r2SCAN predicts that TaSiP in P4/nmm has a resistivity times mean free path, ρλ (along c) of 38.21 10⁻¹⁶ Ω m².
PBEsol gives Hf4N4SO in Cmmm, #65 (remark: doubtful) a mean electron mass of 0.31 m_e.
r2SCAN+SOC predicts that TaNb2C2 in Immm, #71 has a density of states within about 0.2 eV of the Fermi level of 0.347 states/eV per atom.
PBEsol predicts that CaCo2Si2 in I4/mmm (+3% uniaxial strain along [110]) (remark: without LO-TO splitting) has a top optical phonon of 392 cm-1.
MACE-MPA-0+D3(BJ) (machine-learned potential) predicts that Ba2C3 in Pnnm, #58 (remark: doubtful: it relaxed to a cell whose proportions differ from the given one's by over 8%) has a bulk modulus of 48 GPa.
GW (G0W0 from r2SCAN) gives Sr3Ga3Ge2SbO14 in P321, #150 (+1.5% biaxial strain in the (0001) plane) a calculated smallest direct gap of 5.598 eV.
r2SCAN+SOC gives Ca3HfZr2Bi6 in C2/m, #12 a density of states within about 0.4 eV of the Fermi level of 0.311 states/eV per atom.
r2SCAN gives NiCo2Pd in P4mm, #99 an energy of formation of 0.02 eV/atom.
rMS-RPBEl gives Y3Zn in P4/mmm, #123 a density of states within about 0.2 eV of the Fermi level of 1.274 states/eV per atom and a mean Fermi velocity of 2.256 10⁵ m/s.
r2SCAN gives Ti2NbAl2 in Amm2, #38 a density of 4.866 g/cm³, a mean distance to the nearest neighbour of 2.677 Å, a lattice constant a of 2.759 Å, a lattice constant b of 4.459 Å, a lattice constant c of 13.46 Å and a mean distance from the Nb site to its 11 nearest neighbours of 2.815 Å.
DSH predicts that YScSe2O6F2 in Pm, #6 has a calculated band gap of 7.10 eV.
HSE06 predicts that Pb7Se5Te2 in R-3m, #166 has a calculated smallest direct gap of 0.796 eV.
r2SCAN gives In4NAs3 in Amm2, #38 (-0.75% biaxial strain in the (001) plane) a lowest optical phonon at the zone centre (negative if imaginary) of 38.45 cm⁻¹.
PBEsol gives MgLaIr2Ge2 in P-3m1, #164 a phonon-limited resistivity at 300 K of 32.1 μΩ cm.
PBEsol gives LiAg3TiSe2S2 in Cmm2, #35 a mean electronic relative permittivity of 6.514 and a long-wavelength refractive index (mean over directions) of 2.552.
r2SCAN predicts that Ba4Au in Pm-3m, #221 (remark: doubtful) has a phonon-limited resistivity at 300 K of 45.0 μΩ cm.
r2SCAN predicts that Li2ZnSiS4 in Pmn2_1, #31 has a lowest optical phonon at the zone centre (negative if imaginary) of 76.17 cm⁻¹, a mean electronic relative permittivity of 4.333 and a long-wavelength refractive index (mean over directions) of 2.082.
HSE06 predicts that MgCdZnSe3 in P3m1 has a calculated band gap of 2.04 eV.
PET-OMAD-S (machine-learned potential) gives Ti2SnN in R-3m a shear modulus (Hill average) of 39.50 GPa, a Young's modulus (Hill average) of 108.2 GPa, an elastic constant C11 of 201.6 GPa, an elastic constant C12 of 92.32 GPa, an elastic constant C13 of 111.5 GPa and an elastic constant C33 of 215.9 GPa.
B3LYP+SOC predicts that YBS3 in C2/m, #12 has a calculated smallest direct gap of 3.136 eV.
LAK predicts that YNiCdSi2 in I-4m2, #119 has a density of states within about 0.2 eV of the Fermi level of 0.232 states/eV per atom.
mBEEF gives ScHfZr2 in P4/mmm a density of states within about 0.2 eV of the Fermi level of 1.423 states/eV per atom and a mean Fermi velocity of 3.238 10⁵ m/s.
PBEsol predicts that Ba2MgP2 in Cmc2_1, #36 has a bulk modulus of 41 GPa.
HSE06 gives MnNi3S4 in P-43m, #215 (-2.25% biaxial strain in the (110) plane) a density of states within about 0.2 eV of the Fermi level of 0.340 states/eV per atom, an energy relative to the unstrained cell of 6.684 meV/atom and a mean in-plane stress, positive in tension of -2.929 GPa.